Simulation summary

Task: estimate the r²SCAN on PBEsol geometries result for interstitial B at the 1/2⟨110⟩ edge dislocation in Cu (Fm-3m) (Burgers vector 1/2⟨110⟩, line along ⟨112⟩, glide plane (111), one defect per 8.7 Å of line) (remark: this method missed its lab check).
Answer: Eb to the dislocation, positive if attractive 0.60 eV

Task: estimate the scalar-relativistic CCSD(T) result for the isolated neutral Sb–Pb diatomic system (b = 0 trajectory on the lowest electronic state found, as a function of relative translational energy) (remark: not checked against measurements).
Answer: minimum approach distance at an energy of 300 eV 1.046 Å